## IrCl(CO)3 adsorbed on Al/Ir-terminated IrAl(110) precovered with 3.9 C2H5 per nm², 1.02 nm² cell
rev-vdW-DF2 results
remark: this method missed its lab check on clean surfaces; an adsorbed state may be short-lived; it may split as it lands
weakening of adsorption relative to the clean surface (positive if weaker): 0.14 eV

## elementary step Al(CH3)3Cl* + * → Al(CH3)3* + Cl* on NiAl(100) with Al termination
harmonic transition-state theory on RPBE//rev-vdW-DF2 results
remark: a bond is so stretched that an adsorbate may be little more than its pieces
log10 of the forward rate coefficient in s⁻¹ at 200 °C: 12.3
log10 of the forward rate coefficient in s⁻¹ at 300 °C: 12.3
log10 of the forward rate coefficient in s⁻¹ at 400 °C: 12.3